Q: What does PBE0 give for Ac2Zr2TaNbO12 (P2) (remark: without LO-TO splitting)?
A: The highest optical phonon frequency at Γ is 765 cm^-1.

Q: What does r2SCAN meta-GGA give for Zr2V2C3(001) (C2/m)?
A: The work function Φ is 3.95 eV.

Q: What does r2SCAN meta-GGA give for the (211) surface of SnGeSi2 (I-42d) (remark: may be polar)?
A: The specific surface energy is 1.15 J/m².

Task: estimate the r2SCAN meta-GGA result for Rb3KBa4Ti4Nb4O24 (Cm).
Answer: mass per unit volume 5.60 g cm⁻³, energy relative to competing phases 16 meV per atom and energy of cohesion 6.16 eV atom⁻¹